First-principles data

Rb2PtBr4 (I4/mmm, tetragonal); r2SCAN+rVV10; nearest neighbours (Pt–Br): 2.45 Å; nearest neighbours (Rb–Br): 3.48 Å
MgHf2In (P4/mmm, tetragonal); r2SCAN; nearest neighbours (Hf–Hf): 3.08 Å; nearest neighbours (Mg–In): 3.08 Å
C13H13N3OS (P2_1, monoclinic); r2SCAN+rVV10; nearest neighbours (C–S): 1.69 Å
Ba2SiTe5 (Pnma, orthorhombic); r2SCAN+rVV10; nearest neighbours (Si–Te): 2.50 Å; nearest neighbours (Te–Te): 2.81 Å; nearest neighbours (Ba–Te): 3.54 Å
SbAsF8 (P2_1/m, monoclinic); r2SCAN+rVV10; nearest neighbours (As–F): 1.72 Å; nearest neighbours (Sb–F): 1.86 Å
La2Cu4AgSn3 (P-4m2, tetragonal); r2SCAN; nearest neighbours (Cu–Sn): 2.53 Å; nearest neighbours (Cu–Ag): 2.60 Å; nearest neighbours (La–Cu): 3.36 Å
C14H15ClN2O (P-1, triclinic); r2SCAN+rVV10; nearest neighbours (H–O): 0.98 Å; nearest neighbours (H–N): 1.02 Å; nearest neighbours (C–H): 1.08 Å; nearest neighbours (C–N): 1.32 Å; nearest neighbours (C–C): 1.37 Å; nearest neighbours (H–Cl): 2.07 Å
Co2Ir (C2/m); r2SCAN; nearest neighbours (Co–Co): 2.45 Å; nearest neighbours (Co–Ir): 2.58 Å
K3BiSe3 (P213); r2SCAN+rVV10; nearest neighbours (Bi–Se): 2.68 Å; nearest neighbours (K–Se): 3.24 Å
Tb2Pd2In (P4/mbm, tetragonal); r2SCAN; nearest neighbours (Pd–Pd): 2.78 Å; nearest neighbours (Tb–Pd): 2.84 Å; nearest neighbours (Pd–In): 3.03 Å
Ba6IrAg2 (P21/c); r2SCAN; nearest neighbours (Ba–Ir): 2.99 Å; nearest neighbours (Ba–Ag): 3.42 Å
MnFeIrGa (F-43m, cubic); r2SCAN; nearest neighbours (Fe–Ga): 2.58 Å; nearest neighbours (Mn–Fe): 2.58 Å; nearest neighbours (Mn–Ir): 2.58 Å